Simulation summary

An O atom (bonded to 2 In and 1 Ga; 3.78 Å from the defect) at an O vacancy (charge +2; the missing O was bonded to 1 In, 1 Ga and 1 Zn; nearest metals In at 1.8 Å, Zn at 2.1 Å, Ga at 2.5 Å, Zn at 2.8 Å and Zn at 3.1 Å) in low-density amorphous InGaZnO$_4$ (5.24 g/cm³) was studied in DFT (r2SCAN) (remark: such values missed their lab check; a learned potential made the glass; includes a lasting rearrangement of the glass), where its ¹⁷O quadrupolar coupling constant C_Q equals 5.94 MHz and its quadrupole asymmetry parameter η equals 0.16.